Calculated properties

Task: estimate the ωB97M-V//ωB97X-D3(BJ) result for gaseous Mo(CO)(PH3) (name: carbonyl(phosphine)molybdenum).
Answer: contribution of molybdenum 4d atomic orbitals to the molecular orbital holding the excess electron in the rearranged anion 72 %, contribution of oxygen 2p atomic orbitals to the molecular orbital holding the excess electron in the rearranged anion 15 %, contribution of carbon 2p atomic orbitals to the molecular orbital holding the excess electron in the rearranged anion 11 % and RMS radius of the excess-electron orbital in the rearranged anion 1.6 Å